DFT (PBEsol) run on Al diffusion along the Σ5 (001) twist grain boundary in bcc Mo (remark: the same calculation in r2SCAN missed its lab check) finished: energy of substitutional Al above the most favourable Al configuration there = 0.00 eV, energy of the Al_Mo–v_Mo pair above the most favourable Al configuration there = 1.48 eV, ΔE of the Al interstitial or interstitialcy vs. the most stable Al configuration there = 1.47 eV
DFT (PBEsol) run on grain boundary diffusion of Al along the Σ7 (321)[-111] symmetric tilt boundary in fcc Ir (remark: the same calculation in r2SCAN missed its lab check) finished: energy of substitutional Al above the most favourable Al configuration there = 0.00 eV, energy of the Al_Ir–v_Ir pair above the most favourable Al configuration there = 1.25 eV, ΔE of the Al interstitial or interstitialcy vs. the most stable Al configuration there = 1.17 eV